| formula | space group | case | functional | remark | result | expt. |
|---|---|---|---|---|---|---|
| LiF | I4/mmm, no. 139 | neutral interstitial hydrogen (H_i), under +0.5% of biaxial strain in the (001) plane, 32-atom cell, F-rich | SevenNet-0+D3(BJ) (machine-learned potential) | - | energy of formation 2.84 eV | - |
| TiMoN2 | P-3m1 | (10-10) surface, 9.8 Å film | PBE | doubtful: it includes the strain energy of another functional's geometry | surface formation energy 1.91 J/m² | - |
| (001)-oriented anatase-type SnO2 surface | - | 20.8 Å film | LAK | doubtful: it includes the strain energy of another functional's geometry | surface formation energy 1.74 J/m² | - |
| RuCoAl2 | Fm-3m, no. 225 | - | PBEsol | - | a 5.812 Å | - |
| K2SnO3 | Pnma, no. 62 | - | HSE06@PBE | - | calculated bandgap 3.94 eV | - |
| (110)-oriented TaP surface | I4_1md, no. 109 | 7.0 Å film | PBE | doubtful: it includes the strain energy of another functional's geometry | surface formation energy 2.29 J/m² | - |
| (001)-oriented WMo2 surface | Cmcm, no. 63 | 8.9 Å film | PET-OMAD-S (machine-learned potential) | - | surface formation energy 3.15 J/m² | - |
| diamond cubic Si | Fd-3m | (111) surface, 9.5 Å film, hydrogen-capped | PBEsol | - | calculated Eg (direct) 1.704 eV | bulk Si (diamond, Fd-3m): smallest direct gap 3.4 eV (approximate) |
| PtPdSi | C2/m | - | PBEsol | - | a 7.062 Å; unit-cell parameter b 3.929 Å; c-axis length 7.100 Å; density 12.01 g/cc; average nearest-neighbour interatomic distance 2.449 Å; β (conventional cell) 112.2 degrees | - |
| Hf6ZrMoN4 | Imm2, no. 44 | - | LDA | doubtful: it includes the strain energy of another functional's geometry | enthalpy of mixing ΔH_mix from the Amm2 end members Hf3ZrN2 and Hf3MoN2 5.290 meV/atom | - |
| CdZnTe2 | I-42d, no. 122 | - | PET-OMat-S (machine-learned potential) | - | V/N 32.8 Å³ per atom | - |
| Al4P3As | Amm2, no. 38 | neutral phosphorus antisite on the arsenic site (P_As), under -1.2% of biaxial strain in the (001) plane, 32-atom cell | LDA | - | calculated largest energy gap near the Fermi level 1.142 eV; calculated electronic gap between occupied and empty levels 1.142 eV | - |